With r2SCAN, we obtain for Ba2InAlO5 [Imma] a static dielectric constant of 14.7.

With r²SCAN+D4, we obtain for SiO2 [Cc] a static dielectric constant of 3.9. Experimentally, SiO2 (amorphous, fused quartz) has a static permittivity of 3.9 (at 1 MHz).

With r²SCAN+D3(BJ)-ATM, we obtain for KAlSnO4 [I-4] a static dielectric constant of 6.0.

Calculations on LiBa2CuO4 [P4/mmm] with PBEsol (remark: doubtful: two programs disagree under PBEsol) yield a static dielectric constant of 51.4.

With PBEsol, we obtain for pyrochlore Ca2Ta2O7 (remark: doubtful: two programs disagree under PBEsol) a static dielectric constant of 61.0. Experimentally, Ca2Ta2O7 (monoclinic weberite polytype) has a static permittivity of 22.6 (ceramic, microwave frequency, corrected for porosity).

Calculations on Fr2NaScBr2Cl4 [I4/mmm] with PBEsol yield a static dielectric constant of 8.9.

With r2SCAN, we obtain for CdN6 [C2] (under uniaxial strain of -1.2% in the [100] direction) a static dielectric constant of 8.5.

Calculations on Sr2Ag2AsPO8 [Amm2] (+1% uniaxial strain along [010]) with r2SCAN yield a static dielectric constant of 10.0.

With PBEsol, we obtain for Rb2SrCd2S4 [C2/m] (+2% (001) biaxial strain) a static dielectric constant of 11.5.

With r2SCAN, we obtain for orthorhombic LaLuO3 (-1% (001) biaxial strain) a static dielectric constant of 32.3. Experiment gives unstrained LaLuO3 (perovskite, Pnma) a static permittivity of 22 (single crystal).

With r²SCAN+D3(BJ)-ATM, we obtain for LiIrS2 [P-3m1] a static dielectric constant of 14.2.

Calculations on SrPbHf2S4O2 [Imm2] with r2SCAN yield a static dielectric constant of 34.0.

Calculations on wurtz-kesterite Cu2ZnSiS4 (-1.2% (100) biaxial strain) with PBEsol yield a static dielectric constant of 9.6.

Calculations on Na2Ca2AsP [P-4m2] with r²SCAN+D3(BJ) yield a static dielectric constant of 9.2.

With PBEsol, we obtain for MgSbO3 [R-3] (using the MgBiO3 cell parameters) (remark: doubtful: two programs disagree under PBEsol) a static dielectric constant of 70.9.

With PBEsol, we obtain for CdGa2S4 [P-42m] a static dielectric constant of 9.5. In experiments on CdGa2S4 (I-4), the static permittivity is 9.6 (along c, 300 K).